Calculated properties

We ran DFT-HSE06 on SnPbCdZnRb₄ [Cm] and found that its density ρ is 4.159 g cm⁻³, its mean nearest-neighbour distance is 3.295 Å, its lattice parameter along the a axis is 8.672 Å, its b-axis length is 11.54 Å, its lattice constant c is 6.751 Å and its cell angle beta (conventional cell) is 90.94 deg. When LaRu2AsSi [I4mm] is calculated with MACE-MPA-0 (machine-learned potential), the stiffness matrix element C44 is 69.68 GPa, the largest normal-mode wavenumber at the simulation cell's Brillouin-zone center is 328.8 1/cm, the Poisson's ratio (Voigt–Reuss–Hill average) is 0.263, the polycrystalline longitudinal elastic wave velocity vl is 5.310 km s⁻¹, the polycrystalline transverse sound velocity is 3.013 km s⁻¹ and the Debye temperature (elastic) is 378.6 K.